{"compound": "GeSi8C", "space_group": "Imm2", "method": "HSE06 hybrid DFT", "density of states within about 0.4 eV of the Fermi level [states/eV per atom]": 0.017}
{"compound": "rock-salt CrN", "space_group": "Fm-3m", "system": "aluminum incorporated on the chromium sublattice, 25% Al-doped", "method": "HLE17", "remark": "not the ground state", "density of states within about 0.4 eV of the Fermi level [states/eV per atom]": 0.154, "spin polarisation near the Fermi level [%]": 97.58, "net spin moment of the cell [μB]": 9, "largest spin moment on one atom [μB]": 3.026}